{"compound": "BiCuSeO", "space_group": "P4/nmm", "system": "at 12 GPa", "method": "DFT (r2SCAN)", "volume [Å³ per atom]": 15.5}
{"compound": "barium hexafluorostannate (BaSnF₆)", "space_group": "R3̄", "method": "r²SCAN+SOC", "volume [Å³ per atom]": 14.6}
{"compound": "stannite Cu2MnSnS4", "space_group": "I-42m", "system": "+1.5% biaxial strain in the (110) plane", "method": "AM05", "volume [Å³ per atom]": 20.2}
{"compound": "cadmium gallium oxide spinel", "method": "PET-OMat-S (machine-learned potential)", "volume [Å³ per atom]": 12.0}